DFT results

## SnSe2 (space group P6_3mc, no. 186)
r2SCAN+rVV10 results
calculated band gap: 0.48 eV
expt.: SnSe2 (P-3m1): band gap 1.02 eV

## Y3As5O12 (space group R3, no. 146)
HSE06 results
calculated band gap: 4.85 eV

## HgTb6Se4 (space group Cmcm, no. 63)
r2SCAN+rVV10 results
remark: 4f levels left out
calculated band gap: 0.00 eV

## YRbSeS (space group R3m, no. 160)
HSE06+D3 results
calculated band gap: 2.81 eV